Simulation summary

rutile SnO2 [P4_2/mnm], Nb_Sn-V_Sn; PBE0 (remark: Nb_Sn–v_Sn(+1) can rearrange into a lower defect; the host may rearrange around Nb_Sn–v_Sn(+1); Nb_Sn–v_Sn can rearrange into a lower defect; v_Sn(0) can rearrange into a lower defect; the host may rearrange around v_Sn(0); v_Sn can rearrange into a lower defect); binding energy (positive if they attract) (Nb_Sn(+1) + v_Sn(0) → Nb_Sn–v_Sn(+1)): 1.65 eV
Ca3SiO [Imma], V_O; DD-RSH-CAM (remark: further charges may be stable); transition level above valence band (+1/0): 0.05 eV; transition level below conduction band (+1/0): 0.45 eV